Compound; Symmetry; System; Functional; Result
CdGe2Se; Pmn2_1, no. 31; -; HSE06; formation energy -0.26 eV atom⁻¹
MgSb2Te4; R-3m; -; r²SCAN+D4; total magnetic moment per atom 0.00 μB/atom
W6MoRe2O24F3; C2/m, no. 12; -; r²SCAN, from the optical spectrum; plasma frequency of the Drude term 3.54 eV
ScZrN2; R-3m, no. 166; -; r2SCAN; formation energy -2.10 eV atom⁻¹
CaLaAg2O4(102) slab; P4/mmm, no. 123; -; PBEsol; specific surface energy 0.35 J/m2
2H-molybdenum ditelluride; -; temperature: 600, bands: hse06, carriers: holes, doping: 19; AMSET without the carriers' screening of phonons (r²SCAN's bands fitted to HSE06's, with spin-orbit coupling); "thermoelectric power from AMSET for 10¹⁹ holes/cm³ at 600 K 469 μV/K; (S²σ)_max for hole doping (AMSET, T = 600 K) 55.4 μW/(cm K²); maximum p-type power factor along the best axis at 600 K from AMSET 79.6 μW/(cm K²); AMSET p-type PF_best/PF_worst at 600 K and the optimal doping for the best axis 10.8; maximum p-type thermoelectric figure of merit at 600 K (assumed κL) 1.74"
Li2HfP2; P-3m1, no. 164; -; r²SCAN+rVV10; total magnetic moment per atom 0.00 μB/atom
Cu4CdSn; P-6m2, no. 187; -; r2SCAN; volume per atom 14.8 Å³ per atom
MgCdGeO4; Pnma, no. 62; -; HSE06; "computed direct gap Eg^dir 3.79 eV; computed band gap including spin-orbit coupling 3.78 eV; density 5.20 g cm⁻³; energy relative to competing phases 2 meV atom⁻¹"
Ba3Nb4O12; Im-3m, no. 229; -; linear response in r²SCAN; λ 0.23
B22P3S4; R-3m, no. 166; -; r2SCAN; total magnetic moment per atom 0.00 μB/atom
BaAgCuSiTe4; I-4, no. 82; temperature: 600, bands: hse06, carriers: holes, doping: 19; r²SCAN's bands fitted to HSE06's (with spin-orbit coupling); SOC-included HSE06 gap of the input bands 1.09 eV